DFT results

1. rhombohedral YOF(01-12) surface (No. 166), top layer OF, then Y: r2SCAN change in distance of the outermost F atoms from the slab midplane on relaxation 0.12 Å, change in distance of the outermost O atoms from the slab midplane on relaxation -0.09 Å
2. hexagonal CuCaAs(0001) surface (No. 194), top layer a half layer of Ca, then CuAs: r2SCAN (remark: The ionisation energy lies outside the usual range, so it may be wrong) change in distance of the outermost Ca atoms from the slab midplane on relaxation -0.37 Å